Simulation summary

HISS + transition-state theory with r²SCAN prefactors gives O-site vacancy in 1:1 In:Zn amorphous oxide (cation atomic ratio) (N = 162 atoms, sample 3) (remark: a learned potential made the glass; not checked against measurements; corrected for the glass's own relaxation) a log10 of the pre-exponential factor of the diffusion coefficient in cm²/s, q = +2, from 100 to 400 °C of -2.4.

rev-vdW-DF2 predicts that solid Sc(C12H19N2)(C5H5)2 (C12H19N2 has SMILES CC(C)N=C([N-]C(C)C)C1=CC=CC1) (hypothetical molecular crystal built by substitution into the Y analogue's structure, P21/c, 4 f.u. per primitive cell) (remark: this method missed its lab check on differences between like compounds; this functional's sublimation energies depend on the pseudopotentials) has an electronic sublimation energy (no vibrational corrections) of 132.8 kJ mol⁻¹, an approximate solid-to-gas enthalpy change at 298 K (static energy change − 2RT) of 127.9 kJ mol⁻¹, a ΔE (crystal → unrelaxed gas-phase molecules) of 141.7 kJ mol⁻¹ and an energy change upon gas-phase geometry optimization of a molecule extracted from the crystal of -8.9 kJ mol⁻¹.

DD-PBE0 on HSE06 geometries gives an oxygen vacancy neighboring zirconium-site germanium in monoclinic zirconia (P21/c) (charge -1, spin 1/2, on the O site with 3 Zr at a mean 2.09 Å, about C1 symmetry, nucleus: Zr with 6 O at 2.03 to 2.19 Å, 3.5 Å from the atom with the most spin) (remark: the isotropic part is numerically unsure by about 3 MHz; the isotropic part lacks core polarization) a ⁹¹Zr isotropic hyperfine coupling constant of -24.4 MHz.

r²SCAN on HSE06 geometries predicts that hafnium-site scandium neighboring oxygen-site nitrogen in monoclinic hafnium oxide (charge +1, spin 1/2, on the O site with 3 Hf at a mean 2.08 Å, about C1 symmetry, nucleus: O with 2 Hf at 2.02 to 2.10 Å and 1 Sc at 2.10 Å, 2.63 Å from the atom with the most spin) (remark: in a test radical the isotropic part was over 25% off the all-electron value) has an isotropic part of the ¹⁷O hyperfine tensor of -7.09 MHz and a ¹⁷O anisotropic hfi parameter (A∥ − a)/2 of -4.55 MHz.

RPBE//rev-vdW-DF2 gives the reaction Cu(acac)2* → Cu(acac)* + acac* on Al-terminated θ-CuAl2(001) precovered with 1.1 acac per nm² (1.83 nm² cell, acac: acetylacetonate) (remark: it may split as it lands; the saddle has no imaginary mode on a rigid slab) an activation barrier relative to the adsorbed reactant of 0.04 eV.

DD-PBE0 on r²SCAN geometries predicts that iridium interstitial in amorphous TiSi2O6 (net charge 0, mean of the cells) (remark: not checked against measurements; a learned potential made the glass) has a migration barrier over 10 Å from the lowest-energy site of 2.02 eV.

PBEsol gives a single Re adatom on 1L-MoS2 (unreacted adsorbed state) (remark: the same calculation in r2SCAN+rVV10 missed its lab check; the intact adatom is only metastable) an energy required to remove the adatom from the surface to vacuum as a free atom of 2.49 eV.

TASK predicts that a V_Si-2H complex near the Si4O5N2/Si(001) interface (1.0 Å on the silicon side of interface no. 1) (remark: one site in one model; one charge is only metastable; the same calculation in HSE06 missed its lab check) has a defect level (+2/+1) above E_V of silicon of -0.30 eV and a defect level (-1/-2) above E_V of silicon of 1.44 eV.